DFT results

Within r²SCAN, monoclinic Li2PuSbS4 (No. 10) is found to have a Pu 6d PDOS per atom integrated over occupied states of 2.1, a Pu 5f PDOS per atom integrated over occupied states of 5.3, a mean energy of the filled plutonium 5f states measured from the valence band edge of -0.71 eV, a Sb 5s PDOS per atom integrated over occupied states of 1.9, a mean energy of the filled antimony 5s states measured from the valence band edge of -8.20 eV and a Sb 5p PDOS per atom integrated over occupied states of 2.2.
Within r²SCAN+rVV10, orthorhombic Ba(NH3)2(BH4)2 (No. 30) is found to have a Ba 5p PDOS per atom integrated over occupied states of 6.0, a mean energy of the filled barium 5p states measured from the valence band edge of -10.28 eV, a B 2p PDOS per atom integrated over occupied states of 2.9, a mean energy of the filled boron 2p states measured from the valence band edge of -1.13 eV, a N 2p PDOS per atom integrated over occupied states of 4.4 and a mean energy of the filled nitrogen 2p states measured from the valence band edge of -3.39 eV.
Within r²SCAN, rhombohedral intermetallic Ca2Ir3Zn (No. 166) is found to have an Ir 5d PDOS per atom integrated over occupied states of 8.3, a mean energy of the filled iridium 5d states measured from the Fermi level of -2.61 eV, a Zn 3d PDOS per atom integrated over occupied states of 9.9 and a mean energy of the filled zinc 3d states measured from the Fermi level of -7.42 eV.
Within r²SCAN+U, orthorhombic Ni5MnO4(BO3)2 (No. 26) is found to have an O 2p PDOS per atom integrated over occupied states of 5.1 and a mean energy of the filled oxygen 2p states measured from the Fermi level of -4.39 eV.
monoclinic Ba2Ta2S7 (barium tantalum sulfide) (No. 12) was studied in r²SCAN+rVV10, where its Ba 5p PDOS per atom integrated over occupied states equals 6.0, its mean energy of the filled barium 5p states measured from the valence band edge equals -12.13 eV, its Ta 5d PDOS per atom integrated over occupied states equals 3.6, its S 3p PDOS per atom integrated over occupied states equals 4.8 and its mean energy of the filled sulfur 3p states measured from the valence band edge equals -1.80 eV.
InIBr2 (P-1) was studied in r²SCAN+rVV10, where its In 5s PDOS per atom integrated over occupied states equals 1.0, its mean energy of the filled indium 5s states measured from the valence band edge equals -5.63 eV, its In 5p PDOS per atom integrated over occupied states equals 1.5, its I 5p PDOS per atom integrated over occupied states equals 5.1, its mean energy of the filled iodine 5p states measured from the valence band edge equals -1.25 eV and its Br 4p PDOS per atom integrated over occupied states equals 5.3.
rhombohedral Sn2TeI2 (No. 166) was studied in r²SCAN+rVV10, where its Sn 5s PDOS per atom integrated over occupied states equals 1.9, its mean energy of the filled tin 5s states measured from the valence band edge equals -6.12 eV, its Sn 5p PDOS per atom integrated over occupied states equals 1.8, its Te 5s PDOS per atom integrated over occupied states equals 1.8, its mean energy of the filled tellurium 5s states measured from the valence band edge equals -11.34 eV and its Te 5p PDOS per atom integrated over occupied states equals 4.4.
monoclinic NaPu(PO4)2 (No. 12) was studied in r²SCAN+U, where its O 2p PDOS per atom integrated over occupied states equals 4.9 and its mean energy of the filled oxygen 2p states measured from the valence band edge equals -2.93 eV.
orthorhombic La3Al2Ge3 (lanthanum aluminum germanide) (No. 63) was studied in r²SCAN, where its Ge 4s PDOS per atom integrated over occupied states equals 1.3, its mean energy of the filled germanium 4s states measured from the Fermi level equals -8.65 eV, its Ge 4p PDOS per atom integrated over occupied states equals 2.9 and its mean energy of the filled germanium 4p states measured from the Fermi level equals -2.68 eV.
Ag10Ge4O13 (P-1) was studied in r²SCAN, where its Ag 4d PDOS per atom integrated over occupied states equals 9.8, its mean energy of the filled silver 4d states measured from the valence band edge equals -2.51 eV, its Ge 4s PDOS per atom integrated over occupied states equals 0.5, its mean energy of the filled germanium 4s states measured from the valence band edge equals -8.31 eV, its Ge 4p PDOS per atom integrated over occupied states equals 1.0 and its mean energy of the filled germanium 4p states measured from the valence band edge equals -5.30 eV.
Within r²SCAN, orthorhombic Sc2TiO5 (scandium titanium oxide) (No. 36) is found to have a Sc 3d PDOS per atom integrated over occupied states of 1.2, a mean energy of the filled scandium 3d states measured from the valence band edge of -2.29 eV, a Ti 3d PDOS per atom integrated over occupied states of 1.9, a mean energy of the filled titanium 3d states measured from the valence band edge of -2.78 eV, an O 2p PDOS per atom integrated over occupied states of 4.9 and a mean energy of the filled oxygen 2p states measured from the valence band edge of -1.86 eV.
Within r²SCAN, monoclinic intermetallic Mg6PdAu3 (No. 11) is found to have a Pd 4d PDOS per atom integrated over occupied states of 9.7, a mean energy of the filled palladium 4d states measured from the Fermi level of -3.14 eV, an Au 5d PDOS per atom integrated over occupied states of 9.8 and a mean energy of the filled gold 5d states measured from the Fermi level of -5.13 eV.
triclinic CuIrF6 (copper iridium fluoride) (No. 2) was studied in r²SCAN+U, where its Cu 3d PDOS per atom integrated over occupied states equals 9.1, its mean energy of the filled copper 3d states measured from the valence band edge equals -4.15 eV, its Ir 5d PDOS per atom integrated over occupied states equals 6.4, its mean energy of the filled iridium 5d states measured from the valence band edge equals -3.27 eV, its F 2p PDOS per atom integrated over occupied states equals 5.6 and its mean energy of the filled fluorine 2p states measured from the valence band edge equals -4.78 eV.
Within r²SCAN+U, tetragonal CsK2CrO4 (cesium potassium chromium oxide) (No. 121) is found to have an O 2p PDOS per atom integrated over occupied states of 5.0 and a mean energy of the filled oxygen 2p states measured from the valence band edge of -3.79 eV.
Within r²SCAN, rhombohedral intermetallic ScTiNi2Sn2 (No. 160) is found to have a Sn 5s PDOS per atom integrated over occupied states of 1.4, a mean energy of the filled tin 5s states measured from the Fermi level of -7.48 eV, a Sn 5p PDOS per atom integrated over occupied states of 3.2 and a mean energy of the filled tin 5p states measured from the Fermi level of -2.37 eV.
Within r²SCAN+rVV10, trigonal KTlBaCl6 (potassium thallium barium chloride) (No. 163) is found to have a K 3p PDOS per atom integrated over occupied states of 6.0, a mean energy of the filled potassium 3p states measured from the valence band edge of -11.05 eV, a Tl 6s PDOS per atom integrated over occupied states of 1.0, a mean energy of the filled thallium 6s states measured from the valence band edge of -5.46 eV, a Tl 6p PDOS per atom integrated over occupied states of 1.3 and a Ba 5p PDOS per atom integrated over occupied states of 6.0.
orthorhombic U3Co2Ge7 (uranium cobalt germanide) (No. 65) was studied in r²SCAN, where its Ge 4s PDOS per atom integrated over occupied states equals 1.3, its mean energy of the filled germanium 4s states measured from the Fermi level equals -8.81 eV, its Ge 4p PDOS per atom integrated over occupied states equals 2.5 and its mean energy of the filled germanium 4p states measured from the Fermi level equals -3.39 eV.
trigonal Se (P3121) was studied in r²SCAN+rVV10, where its Se 4p PDOS per atom integrated over occupied states equals 4.0 and its mean energy of the filled selenium 4p states measured from the valence band edge equals -3.29 eV.
Within r²SCAN, rhombohedral intermetallic CaMgAg4Al2 (No. 166) is found to have an Ag 4d PDOS per atom integrated over occupied states of 9.8, a mean energy of the filled silver 4d states measured from the Fermi level of -5.54 eV, an Al 3p PDOS per atom integrated over occupied states of 3.0 and a mean energy of the filled aluminum 3p states measured from the Fermi level of -2.76 eV.
double perovskite La2MgTiO6 was studied in r²SCAN, where its La 5d PDOS per atom integrated over occupied states equals 1.1, its mean energy of the filled lanthanum 5d states measured from the valence band edge equals -2.38 eV, its La 4f PDOS per atom integrated over occupied states equals 0.2, its mean energy of the filled lanthanum 4f states measured from the valence band edge equals -1.41 eV, its Ti 3d PDOS per atom integrated over occupied states equals 1.9 and its mean energy of the filled titanium 3d states measured from the valence band edge equals -2.81 eV.
Within r²SCAN+rVV10, trigonal Cs3AcSb2O6 (No. 164) is found to have a Cs 5p PDOS per atom integrated over occupied states of 5.9, a mean energy of the filled cesium 5p states measured from the valence band edge of -7.33 eV, an Ac 6d PDOS per atom integrated over occupied states of 1.3, a mean energy of the filled actinium 6d states measured from the valence band edge of -2.89 eV, an Ac 5f PDOS per atom integrated over occupied states of 0.6 and a mean energy of the filled actinium 5f states measured from the valence band edge of -2.10 eV.
Within r²SCAN, orthorhombic intermetallic Pd6Au5In (No. 65) is found to have an In 5p PDOS per atom integrated over occupied states of 2.0 and a mean energy of the filled indium 5p states measured from the Fermi level of -3.90 eV.
Within r²SCAN, hexagonal Ba2Pd12Si7 (barium palladium silicide) (No. 174) is found to have a Ba 5p PDOS per atom integrated over occupied states of 5.9, a mean energy of the filled barium 5p states measured from the Fermi level of -13.03 eV, a Pd 4d PDOS per atom integrated over occupied states of 9.3, a mean energy of the filled palladium 4d states measured from the Fermi level of -3.65 eV, a Si 3p PDOS per atom integrated over occupied states of 2.9 and a mean energy of the filled silicon 3p states measured from the Fermi level of -3.75 eV.
Within r²SCAN, tetragonal U2SnN2 (uranium tin nitride) (No. 139) is found to have a Sn 5p PDOS per atom integrated over occupied states of 2.6, a mean energy of the filled tin 5p states measured from the Fermi level of -1.61 eV, a N 2p PDOS per atom integrated over occupied states of 3.6 and a mean energy of the filled nitrogen 2p states measured from the Fermi level of -4.14 eV.